K2SCl4 (I4/mmm) by SevenNet-l3i5 (machine-learned potential) -> compression modulus 10 GPa